DFT results

r2SCAN predicts that MgPtMoO₆ (space group P6₃22) has a density ρ of 6.59 g cm⁻³, an E_hull (compound itself excluded from the hull) of 199 meV per atom and an E_coh per atom of 5.01 eV per atom.